{"formula": "ordered WS1.5Te0.5", "sg": "P2/m", "case": "neutral Te on the W site (next to 5 S and 1 Te), 24-atom supercell", "xc": "HSE06+D3(BJ)", "remark": "doubtful", "total magnetization of the cell [Bohr magnetons]": 0.500, "max. atomic spin moment m_s [Bohr magnetons]": 0.138}
{"formula": "Pd9Ni2Te (palladium nickel telluride)", "sg": "P4/mmm", "case": "neutral Pd monovacancy (site 4 of 4), 24-atom supercell", "xc": "GGA-PBEsol", "mean outward NN displacement Δr around the defect [Å]": -0.038, "largest host-atom relaxation distance [Å]": 0.153}
{"formula": "AlGa6As4Sb3", "sg": "Cm", "case": "neutral Sb monovacancy (site 3 of 3), 42-atom host supercell, chemical potentials taken from the elemental phases", "xc": "r²SCAN", "remark": "doubtful: it includes the strain energy of another functional's geometry", "defect formation enthalpy ΔH_f [eV]": 2.84}
{"formula": "Ca-Mg-Cu compound CaMgCu", "sg": "P4/nmm", "case": "(100)-oriented surface, 8.5 Å slab", "xc": "SG4", "work function φ [eV]": 3.18}